Within HSE06, C on O's site in hexagonal La2O3 [P-3m1] (charge 0, spin 1, on the O site with 6 La at a mean 2.73 Å, about C2h symmetry, nucleus: La with 6 O at 2.34 to 2.74 Å and 1 C at 2.80 Å, 2.8 Å from the atom with the most spin, mean of 2 alike) (remark: the isotropic part lacks core polarization) is found to have a principal ¹³⁹La hyperfine value (smallest in size) of 2.80 MHz, a principal ¹³⁹La hyperfine value (middle in size) of 4.74 MHz and a principal ¹³⁹La hyperfine value (largest in size) of 25.9 MHz.